Simulation summary

Ti$_2$W$_2$C$_3$ [R3m, no. 160], neutral W-on-Ti antisite defect (6-fold site), 28-atom cell, from the pure elements
functional: r2SCAN+D3(BJ)-ATM+SOC
E$_f$: 1.74 eV

CsAgCl2 [P4/nmm], (100) surface, 5.0 Å film
functional: WC
remark: doubtful: it includes the strain energy of another functional's geometry
E$_{surf}$: 0.16 J/m²

B20 cobalt monosilicide
functional: PBEsol+DMFT
long-time d-shell moment in the paramagnet (maximum over sites): 0.078 μB
largest equal-time local magnetic moment of any d shell: 1.314 μB

manganese disulfide [Pm, no. 6], neutral S self-interstitial, 24-atom cell
functional: rVV10
maximum host-atom displacement Δr$_{max}$: 1.230 Å